Simulation summary

* Bi<sub>3</sub>SbS<sub>6</sub>, neutral vacancy on the Bi sublattice (V<sub>Bi</sub>) (site 3 of 3) in a sheet, 30-atom cell, from the pure elements: r2SCAN+D4 (remark: doubtful: it includes the strain energy of another functional's geometry) E<sub>f</sub> 2.71 eV
* cubic Ti (titanium) (#225), neutral N in an interstitial position (N<sub>i</sub>), 27-atom cell: r²SCAN density of states N(E) averaged over approximately E<sub>F</sub> ± 0.4 eV 1.421 states/eV per atom
* (110)-oriented xenotime-type scandium(III) phosphate surface, 7.1 Å film: PBE avg. NN distance r<sub>NN</sub> 1.656 Å, slab thickness d between the centres of the outermost atoms 6.526 Å, min. internuclear distance 1.548 Å
* tetragonal TiNbO<sub>4</sub> (titanium niobium oxide) (#119): HSE06 highest spin moment of any atom 0.455 Bohr magnetons
* orthorhombic ordered Cs<sub>0.5</sub>K<sub>1.5</sub>Ag<sub>2</sub>TiTe<sub>4</sub> (#38): PBEsol E<sub>form</sub> -0.67 eV atom⁻¹
* hexagonal Zr<sub>2</sub>RuC (zirconium ruthenium carbide) (#194): WC density of states N(E) averaged over approximately E<sub>F</sub> ± 0.4 eV 0.636 states/eV per atom
* (11-20)-oriented trigonal ordered In<sub>0.5</sub>Ga<sub>0.5</sub>Sb surface (#156), 4.5 Å film: HSE06 electron affinity (EA) 3.55 eV
* (001)-oriented monoclinic WGeSi surface (#12), 18.1 Å film: PBE density of states N(E) averaged over approximately E<sub>F</sub> ± 0.2 eV 0.355 states/eV per atom
* (11-20)-oriented trigonal ordered Cd<sub>0.5</sub>Hg<sub>0.5</sub>S<sub>0.5</sub>Se<sub>0.5</sub> surface (#156), 4.2 Å film: r²SCAN ionisation energy 6.02 eV
* rhombohedral ordered In<sub>0.5</sub>Ga<sub>0.5</sub>AlO<sub>3</sub> (#146), neutral Al on the In site (Al<sub>In</sub>), 40-atom cell, from the pure elements: PBEsol E<sub>f</sub> -3.47 eV
* orthorhombic ordered Sn<sub>0.25</sub>Si<sub>0.75</sub>O<sub>2</sub> (#65), N atom occupying an O lattice site (N<sub>O</sub>) (next to 3 Si), 1 in 32: PBEsol unit-cell parameter a 6.047 Å, lattice parameter b 6.229 Å, unit-cell edge length c 5.679 Å, average of the 3 shortest interatomic distances from the doping site 1.870 Å, ΔV<sub>atom</sub>/V<sub>atom</sub> 0.363 %
* trigonal ordered MoSSe<sub>0.5</sub>Te<sub>0.5</sub> (#156), neutral vacancy on the Se sublattice (V<sub>Se</sub>) (site 2 of 2), 36-atom cell, from the pure elements: r2SCAN+rVV10 E<sub>f</sub> 3.13 eV
* (11-20)-oriented trigonal Al<sub>2</sub>BAs<sub>3</sub> surface (#156), 3.8 Å film: PET-MAD-S 1.6 (machine-learned potential) specific surface energy 0.53 J/m^2
* monoclinic ordered PtGe<sub>0.25</sub>Si<sub>0.75</sub> (#6): PBE mass density 12.34 g/cm³, avg. NN distance r<sub>NN</sub> 2.445 Å, unit-cell parameter a 5.711 Å, lattice parameter b 3.660 Å, unit-cell edge length c 6.034 Å, β (conventional cell) 90.21 degrees
* Bi2GeO5 (Cmc21), Sb substituting for Ge, 1 in 4: PBEsol M<sub>tot</sub> per cell 1 Bohr magnetons, highest spin moment of any atom 0.188 Bohr magnetons
* orthorhombic La-Ga compound LaGa<sub>2</sub> (#65), neutral vacancy on the Ga sublattice (V<sub>Ga</sub>), under -2.4% of biaxial strain in the (11-20) plane, 24-atom cell, Ga-rich: PBEsol E<sub>f</sub> 2.00 eV
* (10-10)-oriented NiAs-type SnCu surface, 7.1 Å film: r²SCAN calculated energy gap 0.00 eV
* Al2NP (R3m), (11-20) surface, 5.2 Å film: vdW-DF electron affinity (EA) 4.29 eV
* orthorhombic MoSeTe (#51): PET-OMAD-S+D3(BJ) (machine-learned potential) E<sub>form</sub> -0.47 eV atom⁻¹
* monoclinic AlB<sub>3</sub>P<sub>2</sub>Sb<sub>2</sub> (#6): PBE unit-cell parameter a 5.465 Å, lattice parameter b 3.339 Å, unit-cell edge length c 7.866 Å, mass density 4.445 g/cm³, avg. NN distance r<sub>NN</sub> 2.051 Å, average distance from Al to the nearest atom 2.200 Å
* orthorhombic CuAlH<sub>4</sub> (copper aluminum hydride) (#65), (100) facet, 11.8 Å film: PBE slab thickness d between the centres of the outermost atoms 11.52 Å, min. internuclear distance 1.668 Å
* monoclinic RuNiSi<sub>4</sub> (ruthenium nickel silicide) (#12), (100) facet, 6.3 Å film: PBE electron work function 4.97 eV
* orthorhombic HfSnGe<sub>2</sub>O<sub>8</sub> (#21), neutral vacancy on the Ge sublattice (V<sub>Ge</sub>), 36-atom cell: PBE mean outward displacement of first-shell atoms from the defect site 0.230 Å, largest displacement of a host atom 0.588 Å
* (010)-oriented orthorhombic VGeO<sub>4</sub> surface (#65), 12.9 Å film: PBEsol density of states N(E) averaged over approximately E<sub>F</sub> ± 0.2 eV 0.386 states/eV per atom, spin polarization P close to the Fermi level 92.78 %, highest spin moment of any atom 1.054 Bohr magnetons